{"formula": "SmCrS3", "sg": "Pnma", "xc": "r²SCAN", "V/N [Å3/atom]": 18.8}
{"formula": "Sr₂ZnP₂", "sg": "Pmmn", "xc": "a calculation of effective masses (r2SCAN on HSE06's structure, without spin-orbit coupling)", "average hole effective mass [m_e]": 0.39, "m*_DOS,e [m_e]": 0.47, "smallest principal value of the conduction-band effective mass tensor [m_e]": 0.13, "maximum directional electron effective mass [m_e]": 0.92, "energy of the next band above the CBM at the same k-point, relative to the CBM [eV]": 0.74, "DOS effective mass md* for holes [m_e]": 0.70}
{"formula": "LiIO₃", "sg": "P6₃", "xc": "the Bethe-Salpeter equation for an X-ray absorption spectrum (on r2SCAN's bands)", "BSE-calculated cross-section σ at the first peak of the oxygen K-edge NEXAFS spectrum [Mb]": 3.114}
{"formula": "Ca3Pd2PtP3", "sg": "P-62m", "xc": "r²SCAN", "mass density [g cm⁻³]": 5.76, "decomposition energy (negative if stable) [meV per atom]": 12, "atomisation energy per atom [eV/atom]": 4.54, "N(EF) [per eV per atom]": 0.43}